Calculated properties

orthorhombic Zr2TiN [#71] by DFT (r2SCAN) -> elastic constant (C11) 279 GPa, elastic constant (C12) 82.1 GPa, elastic constant (C13) 76.1 GPa, elastic constant (C22) 326 GPa, elastic constant (C23) 93.4 GPa, elastic constant (C33) 236 GPa
Sr4VMoO8 [C2/m] by r2SCAN+U -> elastic constant (C11) 230 GPa, elastic constant (C12) 78.4 GPa, elastic constant (C13) 94.2 GPa, elastic constant (C22) 249 GPa, elastic constant (C23) 77.6 GPa, elastic constant (C33) 230 GPa
monoclinic Ag4ZnIn [#12] by DFT (r2SCAN) -> elastic constant (C11) 159 GPa, elastic constant (C12) 48.9 GPa, elastic constant (C13) 70.9 GPa, elastic constant (C22) 151 GPa, elastic constant (C23) 84.6 GPa, elastic constant (C33) 120 GPa
triclinic Hf7ZrO16 [#1] by DFT (r2SCAN) -> elastic constant (C44) 114 GPa, elastic constant (C55) 113 GPa, elastic constant (C66) 139 GPa, elastic constant (C14) 0.1 GPa, elastic constant (C15) -0.1 GPa, elastic constant (C16) 1.5 GPa
tetragonal YMnB [#129] by r2SCAN+rVV10 -> elastic constant (C11) 163 GPa, elastic constant (C12) 57.0 GPa, elastic constant (C13) 41.3 GPa, elastic constant (C33) 122 GPa, elastic constant (C44) 45.8 GPa, elastic constant (C66) 87.6 GPa
V2WSe6 [C2/m] by r2SCAN+rVV10 -> elastic constant (C11) 50.9 GPa, elastic constant (C12) 14.1 GPa, elastic constant (C13) 37.6 GPa, elastic constant (C22) 140 GPa, elastic constant (C23) 11.8 GPa, elastic constant (C33) 70.1 GPa
AgNiRuF6 [P-31c] by r2SCAN+U -> elastic constant (C11) 101 GPa, elastic constant (C12) 63.0 GPa, elastic constant (C13) 47.0 GPa, elastic constant (C33) 53.4 GPa, elastic constant (C44) 16.8 GPa, elastic constant (C15) 3.5 GPa
Fe5Ti3O12 [P1] by r2SCAN+U -> elastic constant (C11) 309 GPa, elastic constant (C12) 124 GPa, elastic constant (C13) 150 GPa, elastic constant (C22) 260 GPa, elastic constant (C23) 147 GPa, elastic constant (C33) 301 GPa